First-principles data

baddeleyite-type hafnium dioxide, Mn_Hf defect, q = +1, S = 2, approximate C1 symmetry by PBEsol on HSE06 geometries (remark: the ground state is unsure) -> total hafnium spin population 0.02 electrons, total manganese spin population 2.77 electrons, total oxygen spin population 1.22 electrons